DFT results

Task: estimate the r2SCAN result for Zr2C (dizirconium carbide) [P-3m1, No. 164].
Answer: cell volume per atom 17 A^3/atom

Q: What does HSE06 give for ZnBeGe2N4 [Pmn2_1, No. 31]?
A: The computed bandgap is 3.9 eV.

Q: What does the single-layer tool (HSE06, on r2SCAN+rVV10's structure) give for kawazulite (Bi2Te2Se)?
A: The Eg (HSE06, freestanding monolayer) is 1.35 eV.

Q: What does r2SCAN+rVV10 give for a neutral tellurium-site vacancy in Bi4Te3Se3 [R3m, No. 160] (Te-rich conditions)?
A: The defect formation enthalpy ΔHf is 1.8 eV.

Task: estimate the r2SCAN+rVV10 result for CaMgBi [P4/nmm, No. 129].
Answer: E_form -0.6 eV/atom

Task: estimate the r2SCAN result for Sc3MgAg4(01-15) surface [R-3m, No. 166].
Answer: workfunction 3.4 eV

Task: estimate the r2SCAN+rVV10 result for Rb2AgNbSe4 [Fddd, No. 70].
Answer: density 4.50 g/cm3, energy relative to competing phases -25 meV atom⁻¹ and cohesive energy 3.87 eV/atom

Q: What does r2SCAN give for BaAu5Ga3 [Cmcm, No. 63]?
A: The computed bandgap is 0.0 eV.

Task: estimate the r2SCAN+rVV10 result for ScCuIn2 [I4/mmm, No. 139].
Answer: magnetic moment per atom 0.0 Bohr magnetons per atom

Task: estimate the HSE06 result for Tl2S (dithallium sulfide) [P31m, No. 157].
Answer: computed bandgap 1.4 eV
Experiment gives Tl2S (R-3) a band gap of 1.0 eV (approximate).

Task: estimate the r2SCAN result for In4Te3 (tetraindium tritelluride) [Pnnm, No. 58].
Answer: compression modulus 25 GPa

Task: estimate the r2SCAN+rVV10 result for SnGe2As3 [C2/m] (temperature: 300).
Answer: κL along c at 300 K (r2SCAN-BTE) 5.62 W/(m K)

Q: What does r2SCAN+rVV10 give for InGaBi2 [I-42d, No. 122]?
A: The density is 7.25 g/cm3, the energy relative to competing phases is 6 meV atom⁻¹, the cohesive energy is 2.71 eV/atom and the Fermi-level density of states is 0.03 per eV per atom.

Task: estimate the r2SCAN result for Hf5TiN6 [C2/m, No. 12].
Answer: cell volume per atom 11 A^3/atom

Task: estimate the r2SCAN+U result for In7V8SbO28 [C2, No. 5].
Answer: density 4.95 g/cm3 and energy relative to competing phases 44 meV atom⁻¹

Task: estimate the r2SCAN result for Ba2V2O7 (barium divanadate) [P-1, No. 2].
Answer: equilibrium crystal shape (ECS) elongation 1.013, flatness of the minimum-surface-energy crystal shape 1.14, percentage area of the main crystallographic form in the equilibrium habit 32 %, mean specific surface energy of the Wulff polyhedron 0.44 J/m^2, formation energy ΔEf for a 5 nm crystallite -2.984 eV/atom and Wadell sphericity of the Wulff polyhedron 0.83

Task: estimate the rev-vdW-DF2 result for PbSe3 [P2_1/m, No. 11] (spin-paired calculation).
Answer: E_form -0.2 eV/atom

Task: estimate the r2SCAN result for Ag2HgSiO4(001) surface [I-4, No. 82] (remark: perhaps lowered by a distortion).
Answer: surface energy σ 0.9 J/m^2

Task: estimate the r2SCAN0 result for Hf7MoO16 [Fm-3m, No. 225].
Answer: site magnetic moment (max.) 1.29 μB, saturation magnetization 0.00 T and ferromagnetic stabilization energy relative to the lowest competing magnetic order -2 meV per magnetic atom

Task: estimate the r2SCAN result for Ni5(PO4)4(010) surface [P-1, No. 2] (slab: large).
Answer: r2SCAN Ead(H2O) -1.40 eV

Task: estimate the HSEsol result for Hg16CdBe15Te32 [I-4].
Answer: E_form -0.4 eV/atom

Task: estimate the r2SCAN result for Y2(SeO4)3 (yttrium(III) selenate) [Pbcn, No. 60].
Answer: density 3.29 g/cm3, energy relative to competing phases -39 meV atom⁻¹ and cohesive energy 4.66 eV/atom

Q: What does r2SCAN give for Fe2Co3Ge(10-12) surface [P-3m1, No. 164]?
A: The surface energy σ is 2.2 J/m^2.

Q: What does HSE06 (on a learned potential's structures, which DFT didn't relax again where its forces were small, with any size correction from that potential's own relaxations, and in HSE06's lattice) give for Mn2In2O7 [Fd-3m] (remark: here with no correction for the supercell's size)?
A: The lowest barrier to long-range interstitial Cu migration with the HSE06 hybrid functional is 1.251 eV.

Q: What does r2SCAN give for a nitrogen interstitial in FeCo7 [Fm-3m, No. 225]?
A: The single-atom nitrogen binding energy in the host is -0.88 eV, the effective volume of one added nitrogen atom is 6.1 Å3 and the change in total magnetization of the cell upon insertion of one N atom is -0.68 μB.

Q: What does the study of doping limits (r2SCAN+rVV10, against HSE06's band edges) give for Al2CS [P-3m1, No. 164]?
A: The p-type Fermi level limit above Ev is 0.62 eV, the n-type doping limit below the CBM is 0.32 eV and the higher of the two doping limits, each measured into the gap from its band edge is 0.62 eV.

Q: What does DD-r2SCANH give for rock salt magnesium monosulfide [Fm-3m, No. 225]?
A: The computed bandgap is 4.7 eV.

Task: estimate the DD-r2SCANH with spin-orbit coupling result for Ag2GeTeO6 [R3].
Answer: difference between the lowest direct and fundamental band gaps (E_dir − Eg) in DD-r2SCANH 0.02 eV

Q: What does r2SCAN give for the (201) surface of L10 CuAu [P4/mmm]?
A: The workfunction is 4.8 eV.

Q: What does r2SCAN give for Fe5Si [P-3m1, No. 164]?
A: The equilibrium crystal shape (ECS) elongation is 1, the flatness of the minimum-surface-energy crystal shape is 1, the mean specific surface energy of the Wulff polyhedron is 2.356 J/m^2, the formation energy ΔEf for a 5 nm crystallite is 0.053 eV/atom and the Wadell sphericity of the Wulff polyhedron is 0.97.

Q: What does r2SCAN give for the (11-3) surface of LaPt2Al3 [C2/m]?
A: The surface energy σ is 1.2 J/m^2.

Task: estimate the r2SCAN result for InAl31N32 [P-43m, No. 215].
Answer: density 3.44 g/cm3, energy relative to competing phases 33 meV atom⁻¹ and cohesive energy 5.72 eV/atom